Calculated properties

r2SCAN meta-GGA predicts that Ag substituting for Mg in MgRhZn (space group I4mm) (1 in 9) has a density of states within about 0.4 eV of the Fermi level of 0.282 states/eV per atom.

HSE06 hybrid DFT gives La₄AgZn₃ (space group P4/mmm) a density of states within about 0.4 eV of the Fermi level of 0.778 states/eV per atom.

BEEF-vdW predicts that SnWS3Se (space group C2/m) has a density of states within about 0.4 eV of the Fermi level of 0.448 states/eV per atom.

vdW-DF3-opt1 predicts that tetragonal YC2 (space group I4/mmm) has a density of states within about 0.4 eV of the Fermi level of 0.261 states/eV per atom.

r2SCAN meta-GGA predicts that Mn2Ag2AsS6 (space group C2/m) (remark: not the ground state) has a density of states within about 0.4 eV of the Fermi level of 0.374 states/eV per atom, a spin polarisation near the Fermi level of 45.00 % and a largest spin moment on one atom of 3.321 μB.

HSE06 hybrid DFT gives AgGaSn₂ (space group P4/mmm) a density of states within about 0.4 eV of the Fermi level of 0.329 states/eV per atom.

DFT-LDA gives Pb substituting for Ag in Y2PdAg (space group Fm-3m) (25% Pb) a density of states within about 0.4 eV of the Fermi level of 0.756 states/eV per atom.

HSE06 hybrid DFT predicts that a neutral vacancy on the Li sublattice (next to 4 Ga and 4 Li) in Li₂RhGa (space group F4̄3m) (supercell size: 32 atoms) has a density of states within about 0.4 eV of the Fermi level of 0.264 states/eV per atom.